polycrystal of Cu + 0.185% In with 75 nm grains separated by Σ5(310) boundaries by our DFT code (PBE) with saddles -> activation energy for diffusion of matrix atoms in the solute-covered GB 1.07 eV, grain-interior solute concentration 0.032 at%, segregation energy ΔE_seg -0.846 eV, log10 of the time-to-failure (TTF) in h 4.09
Mo4Sn (P4/nmm) by DFT (r2SCAN) -> magnetic moment 0.00 μ_B/atom
Zr3Ni (Cmcm), (011) surface plane, no spin by DFT (r2SCAN) -> vacuum work function 3.68 eV
Mg(pyrazine)[Pt(CN)4] by our DFT code (PBE-D4) -> SO2 binding energy 69.7 kJ/mol, CO2 binding energy 38.8 kJ/mol, Df 4.1 Å, void fraction 53.9 %
niobium-doped MoS2 with a dopant concentration of 10^15.7 cm⁻³, grown at 675 °C and anion share 1 by VASP (PBEsol with hybrid band edges) -> log₁₀ of the valence-band hole concentration in cm⁻³ 15.52, log10 concentration at the solubility limit (at./cm³) 20.29, dopant chemical potential relative to saturation -1.39 eV
WPt (Pmma), (100) surface plane by DFT (PBE) -> surface energy γ 2.40 J/m²
InSn2TaO8 (C2/m) by DFT (r2SCAN) (remark: without LO-TO splitting) -> top zone-centre optical mode 820 cm-1
lithium-doped ZnTe with a dopant concentration of 10^17.25 cm⁻³, grown at 600 °C and anion share 1 by our DFT code (r²SCAN) -> log₁₀ of the valence-band hole concentration in cm⁻³ 18.41, log10 concentration at the solubility limit (at./cm³) 20.09, dopant chemical potential relative to saturation -0.778 eV
Na2ZnGeO4 (Pc) by the study of doping limits (r²SCAN, against HSE06's band edges) -> n-type Fermi-level limit below EC -0.27 eV, p-type dopability limit above the valence band edge 1.50 eV
KIO3 (P1) by DFT (r2SCAN) -> magnetic moment 0.00 μ_B/atom
PrNiSi (I41md), (112) surface plane, no spin by DFT (r2SCAN) -> surface energy γ 1.23 J/m²
Ti5(CN2)N5 (P4/mmm) by DFT (r2SCAN) -> formation energy from the elements -1.44 eV atom⁻¹